First-principles data

r2SCAN+rVV10 run on hydroxyl-terminated monoclinic HfO2(-111) with 2.3 terminal and 2.3 bridged OH per nm², loss peak (mostly the O-H stretch of hydrogen-bonded OH bonded to two Hf) in the infrared difference spectrum (after less before, reacting groups only, field normal to the surface, 20 cm-1 line width) of the step O-H* + RuCp2 → O-Ru(C5H5)* + CpH, 1.3 nm² cell (remark: not checked against measurements; the product may have lower forms) finished: loss of infrared intensity per cell, expressed as that of a single line of equal height = 35 km/mol
RPBE//rev-vdW-DF2 run on CH3 adsorbed on Mo(110) precovered with 1.1 PhMe per nm², 1.75 nm² cell (remark: the same calculation in rev-vdW-DF2 missed its lab check on clean surfaces) finished: adsorption energy ΔE_ads (exothermic negative) = -1.99 eV